{"formula": "CuIrMg4", "sg": "I422", "xc": "r2SCAN", "lowest q = 0 optical phonon frequency ν_opt (minus sign if imaginary) [cm^-1]": 87.40}
{"formula": "V8Te3Se", "sg": "I4mm", "xc": "HSE06+D3(BJ)", "D(E) averaged from about 0.4 eV below to about 0.4 eV above E_F [states/eV per atom]": 0.536, "excess enthalpy over a mechanical mixture of P4/nmm V2Se and P4/nmm V2Te [meV/atom]": 11.52}
{"formula": "alpha-Sb2Te3", "case": "-1.6% axial strain in the [1-100] direction", "xc": "r2SCAN+rVV10", "calculated direct band gap [eV]": 0.263}
{"formula": "TiVGaAl", "sg": "Pmmm", "xc": "HISS", "D(E) averaged from about 0.2 eV below to about 0.2 eV above E_F [states/eV per atom]": 0.315, "average band velocity magnitude at E_F [10⁵ m/s]": 5.690, "isotropic shear modulus μ (Hill approximation) [GPa]": 81.52, "Hill Young's modulus E_H [GPa]": 204.4, "Poisson's ratio (Voigt–Reuss–Hill average)": 0.254, "longitudinal sound velocity v_l (polycrystalline) [km/s]": 6.690}